DFT results

tetragonal CoAgLaGe2 [No. 119] was studied in PBEsol, where its net magnetic moment μ equals 0.3 μ_B/atom. tetragonal SrEuS2 [No. 123] was studied in PBE, where its net magnetic moment μ equals 1.7 μ_B/atom. Within LDA, an isolated sheet of NbVTe4 is found to have a net magnetic moment μ of 0.2 μ_B/atom. monoclinic Mo2FeMgO8 [No. 12] was studied in PBE+U, where its net magnetic moment μ equals 0.3 μ_B/atom. orthorhombic V3FeCaO8 [No. 36] was studied in PBE+U, where its net magnetic moment μ equals 0.2 μ_B/atom. L12 Ni3Pt (lattice fixed to that of MnNi3) was studied in PBE, where its net magnetic moment μ equals 0.6 μ_B/atom. Experiment gives unstrained Ni3Pt (Cu3Au type, Pm-3m) a saturation moment per atom of 0.415 μB (0 K, ordered state). Within PBE, tetragonal Pd8Cr6Be15 [No. 121] is found to have a net magnetic moment μ of 0.0 μ_B/atom. orthorhombic PdPtFe [No. 44] was studied in PBE, where its net magnetic moment μ equals 1.2 μ_B/atom. Within PBE, RuIr2TaO8 [Cmm2] is found to have a net magnetic moment μ of 0.1 μ_B/atom. Within LDA, cubic AlMn3C [No. 221] (AFM, alternating (111) planes) is found to have a net magnetic moment μ of 0.0 μ_B/atom. In experiments on AlMn3C (cubic perovskite, Pm-3m), the saturation moment per atom is 0.75 μB. tetragonal Ni2FeMn [No. 119] ([100] axis strained uniaxially by -0.75%) was studied in PBEsol (remark: not the ground state; doubtful: the cells may be in different spin or electronic states, so their differences needn't come from the stated change), where its net magnetic moment μ equals 1.8 μ_B/atom. Within PBE, monoclinic VTa2MoO8 [No. 8] (biaxial ε_∥ = -1%, (001) plane) is found to have a net magnetic moment μ of 0.2 μ_B/atom. Within PBEsol, FeNiB [Ima2] (-1.2% uniaxial strain along [010]) is found to have a net magnetic moment μ of 0.7 μ_B/atom. monoclinic VHfO4 [No. 7] (biaxial ε_∥ = -3%, (001) plane) was studied in r2SCAN, where its net magnetic moment μ equals 0.2 μ_B/atom. monoclinic NbRuSr2O6 [No. 12] (biaxial ε_∥ = +1.6%, (001) plane) was studied in RPBE, where its net magnetic moment μ equals 0.1 μ_B/atom. rhombohedral nickelous oxide [No. 166] ([11-20] axis strained uniaxially by +3%) was studied in LDA, where its net magnetic moment μ equals 0.0 μ_B/atom. Within LAK, L12 PdFe3 (at 3 GPa, starting from the P4/mmm structure) is found to have a net magnetic moment μ of 2.3 μ_B/atom. ZrV3O8 [C2/m] (-3% uniaxial strain along [010]) was studied in PBEsol, where its net magnetic moment μ equals 0.2 μ_B/atom. O3-type RuNaO2 ([0001] axis strained uniaxially by -1.5%) was studied in RPBE, where its net magnetic moment μ equals 0.2 μ_B/atom. tetragonal MnTl2GeTe4 [No. 121] (biaxial ε_∥ = +2.4%, (001) plane) was studied in RPBE, where its net magnetic moment μ equals 0.0 μ_B/atom. tetragonal MoFeBa2Se6 [No. 87] was studied in LDA (remark: doubtful), where its net magnetic moment μ equals 0.2 μ_B/atom. MnSb [P63/mmc] was studied in PBEsol, where its net magnetic moment μ equals 1.5 μ_B/atom. Experiment gives it a saturation moment per atom of 1.76 μB (0 K). Within PBE, K2CoSe2 [Ibam] (remark: not the ground state) is found to have a net magnetic moment μ of 0.6 μ_B/atom. orthorhombic VCrKO4 [No. 59] was studied in PBE+U, where its net magnetic moment μ equals 0.0 μ_B/atom. orthorhombic NiFe2Co3 [No. 25] was studied in PBEsol, where its net magnetic moment μ equals 1.7 μ_B/atom. monoclinic Mn2CoNaO6 [No. 12] was studied in r2SCAN, where its net magnetic moment μ equals 0.6 μ_B/atom. Within PBEsol, monoclinic CoPt2MnB2 [No. 8] is found to have a net magnetic moment μ of 0.7 μ_B/atom. FeNiAsBr [P3m1] was studied in PBEsol, where its net magnetic moment μ equals 0.5 μ_B/atom. cubic perovskite lanthanum iron oxide (under 2 GPa pressure) was studied in WC, where its net magnetic moment μ equals 0.6 μ_B/atom. As measured, LaFeO3 (orthorhombic perovskite, Pnma) at ambient pressure has a saturation moment per atom of 0.0088 μB (single crystal, in a saturating field, weak ferromagnetic moment of canted antiferromagnet, bulk). Within SCAN, orthorhombic Mn2Sr2O5 [No. 55] (remark: not the ground state) is found to have a net magnetic moment μ of 0.9 μ_B/atom. orthorhombic PdPtCoMn [No. 47] was studied in PBEsol (remark: doubtful), where its net magnetic moment μ equals 1.4 μ_B/atom. Within PBE+D3(BJ), hexagonal VAlS4 [No. 187] (lattice fixed to that of CrVS4) is found to have a net magnetic moment μ of 0.1 μ_B/atom.